r²SCAN+rVV10 gives C$_{16}$H$_{16}$ClN$_{3}$O$_{4}$ (No. 2) a C 2p orbital occupancy per atom of 2.7, an occupied C 2p band center relative to the valence band maximum of -4.71 eV, a H 1s orbital occupancy per atom of 0.7, an occupied H 1s band center relative to the valence band maximum of -4.95 eV, an O 2p orbital occupancy per atom of 4.3 and an occupied O 2p band center relative to the valence band maximum of -3.72 eV.